DFT results

At the r2SCAN+rVV10//rev-vdW-DF2 level, the reaction Al(EtCp)(CH3)2* → Al(EtCp)(CH3)* + CH3* on Al-terminated RuAl(100) (remark: the same calculation in rev-vdW-DF2 missed its lab check) shows a barrier height from the adsorbed reactant to the transition state of 0.95 eV and a saddle-point energy with respect to the gaseous reactant of -0.79 eV. According to optB88-vdW//rev-vdW-DF2, the surface reaction O$_{2}$(ads) → 2 O(ads) on Ir(111) with 1.2 preadsorbed EtCp ligands per nm² (A = 1.61 nm²) (remark: the same calculation in rev-vdW-DF2 missed its lab check on clean surfaces' barriers) has a barrier height from the adsorbed reactant to the transition state of 0.25 eV and an E$_{a}$,rev (from separately adsorbed products) of 2.42 eV. According to rev-vdW-DF2, the reaction Ta(NH)* → TaN* + H* on N-terminated ε-TaN(10-11) (remark: this method missed its lab check) has a barrier height from the adsorbed reactant to the transition state of 0.90 eV. According to r2SCAN+rVV10//rev-vdW-DF2, the decomposition RhH(PF$_{3}$)$_{3}$* → Rh(PF$_{3}$)$_{3}$* + H* over MnP-structured RhSi (011), Si termination, axes b < a < c (remark: the same calculation in rev-vdW-DF2 missed its lab check) has a barrier height from the adsorbed reactant to the transition state of 0.04 eV. According to optB88-vdW//rev-vdW-DF2, the bond scission of adsorbed CH$_{2}$C(CH)CH$_{2}$ that gives CH$_{2}$C(C)CH$_{2}$* and H* on ruthenium (10$\bar{1}$5) (remark: the same calculation in rev-vdW-DF2 missed its lab check) has a barrier height from the adsorbed reactant to the transition state of 0.03 eV. According to optB88-vdW//rev-vdW-DF2, the bond scission of adsorbed SiH$_{2}$F$_{2}$ that gives SiH$_{2}$F* and F* on molybdenum (111) (remark: the same calculation in rev-vdW-DF2 missed its lab check; it probably has a faster way to split) has a barrier height from the adsorbed reactant to the transition state of 0.14 eV and a saddle-point energy with respect to the gaseous reactant of -1.26 eV. At the RPBE//rev-vdW-DF2 level, cleavage of chlorine from surface-bound MoOCl$_{2}$, with MoOCl and Cl both staying adsorbed, on Mo$_{5}$Si$_{3}$(110) terminated by silicon (remark: the barrier may be too low, as DFT didn't follow the whole path; the saddle is mainly another motion than the bond's breaking) shows a barrier height from the adsorbed reactant to the transition state of 0.48 eV. At the r2SCAN+rVV10//rev-vdW-DF2 level, the reaction Al(CH3CH(CH2)CH3)* → Al* + CH3CH(CH2)CH3* on Al-terminated γ-TiAl(110) (remark: the same calculation in rev-vdW-DF2 missed its lab check; the slab's lower magnetic state isn't used) shows a barrier height from the adsorbed reactant to the transition state of 1.40 eV. According to RPBE//rev-vdW-DF2, decomposition of adsorbed CCN to adsorbed CN and adsorbed atomic carbon on Ni/Si-terminated NiSi(111) has a barrier height from the adsorbed reactant to the transition state of 1.86 eV. According to RPBE//rev-vdW-DF2, the reaction CH2NH* → CH2N* + H* on Si-terminated TaSi2(10-12) (remark: the surface itself rearranges) has a barrier height from the adsorbed reactant to the transition state of 0.96 eV and a saddle-point energy with respect to the gaseous reactant of -0.23 eV. At the rev-vdW-DF2 level, cleavage of iodine from surface-bound AlHI, with AlH and I both staying adsorbed, on Al$_{3}$Ti(110) terminated by aluminum (remark: this method missed its lab check; the top lies below the separated reactants or products) shows a barrier height from the adsorbed reactant to the transition state of 0.10 eV. At the r2SCAN+rVV10//rev-vdW-DF2 level, the dissociation step *Rh(CH$_{3}$)(PF$_{3}$)$_{2}$ → *Rh(PF$_{3}$)$_{2}$ + *CH$_{3}$ on the (110) facet of RhAl terminated by both Al and Rh (remark: the same calculation in rev-vdW-DF2 missed its lab check) shows a barrier height from the adsorbed reactant to the transition state of 0.10 eV. According to r2SCAN+rVV10//rev-vdW-DF2, the bond scission of adsorbed CH$_{3}$CH$_{2}$CHC that gives CH$_{3}$CHCHC* and H* on rhodium (111) (remark: the same calculation in rev-vdW-DF2 missed its lab check; the slab's lower magnetic state isn't used) has a barrier height from the adsorbed reactant to the transition state of 0.73 eV. According to rev-vdW-DF2, the reaction Si2H6* → 2 SiH3* on Si-terminated ZrSi2(021) (axes c < a < b) (remark: this method missed its lab check; a pose with a barely broken bond is lower; DFT didn't follow the whole path) has a barrier height from the adsorbed reactant to the transition state of 0.13 eV. At the rev-vdW-DF2 level, the reaction cyclo[CH2CH2CH2CHCHCH]* → chd* + H* on Ni(111) (chd: 1,3-cyclohexadiene) (remark: this method missed its lab check) shows a barrier height from the adsorbed reactant to the transition state of 0.55 eV. At the optB88-vdW//rev-vdW-DF2 level, the reaction CH3C* → CH2C* + H* on Si-terminated Mo3Si(110) (remark: the same calculation in rev-vdW-DF2 missed its lab check) shows a barrier height from the adsorbed reactant to the transition state of 0.61 eV. At the r2SCAN+rVV10//rev-vdW-DF2 level, the splitting of adsorbed SiHBr into adsorbed SiH and one bromine adatom on the silicon-terminated (10$\bar{1}$1) plane of hexagonal MoSi$_{2}$ (remark: the same calculation in rev-vdW-DF2 missed its lab check) shows a barrier height from the adsorbed reactant to the transition state of 0.33 eV. According to r2SCAN+rVV10//rev-vdW-DF2, the reaction CuH* → Cu* + H* on Cu(111) (remark: the same calculation in rev-vdW-DF2 missed its lab check) has a barrier height from the adsorbed reactant to the transition state of 0.04 eV. According to r2SCAN+rVV10//rev-vdW-DF2, the elementary step C$_{2}$H$_{6}$* → 2CH$_{3}$* on NiAl(110) (Al/Ni-terminated) (remark: the same calculation in rev-vdW-DF2 missed its lab check; the surface itself rearranges) has a barrier height from the adsorbed reactant to the transition state of 2.99 eV and a saddle-point energy with respect to the gaseous reactant of 2.78 eV. At the r2SCAN+rVV10//rev-vdW-DF2 level, SiCl$_{2}$* ⟶ SiCl* + Cl* at the Si-terminated (011) facet of PtSi (lattice constants b < a < c) (remark: the same calculation in rev-vdW-DF2 missed its lab check) shows a barrier height from the adsorbed reactant to the transition state of 0.35 eV and a saddle-point energy with respect to the gaseous reactant of -2.08 eV. According to RPBE//rev-vdW-DF2, the conversion of adsorbed Mo(NH$_{3}$)F$_{4}$ to adsorbed Mo(NH$_{2}$)(HF)F$_{3}$ on Mo/N-terminated β-Mo$_{2}$N(001) has a barrier height from the adsorbed reactant to the transition state of 1.18 eV. According to rev-vdW-DF2, the surface step SiI$_{3}$OC(CH$_{3}$)(CHC(CH$_{3}$)(O))* → SiI$_{2}$OC(CH$_{3}$)(CHC(CH$_{3}$)(O))* + I* on the Si-terminated NiSi$_{2}$(111) surface (remark: this method missed its lab check; a lower, chelated state may have been missed) has a barrier height from the adsorbed reactant to the transition state of 0.48 eV. According to rev-vdW-DF2, the reaction Ir(acac)(CO)2* → Ir(acac)(CO)* + CO* on Si-terminated IrSi(011) (axes b < a < c) precovered with 6.4 Cl per nm² (1.57 nm² cell, acac: acetylacetonate) (remark: this method missed its lab check on clean surfaces' barriers; the surface itself rearranges; the layer rearranges into a higher form than its reference, and a lower one may exist) has a barrier height from the adsorbed reactant to the transition state of 0.30 eV, a saddle-point energy with respect to the gaseous reactant of -0.94 eV and a coverage-induced shift of the transition-state energy from its clean-surface value, both relative to the gas phase of 1.36 eV. At the RPBE//rev-vdW-DF2 level, the reaction Ni(EtCp)* → Ni(cyclo[C(CHCH3)CHCHCHCH])* + H* on Ni-terminated δ-Ni2Si(100) (axes b < a < c) (remark: the barrier may be too low, as DFT didn't follow the whole path) shows a barrier height from the adsorbed reactant to the transition state of 0.32 eV.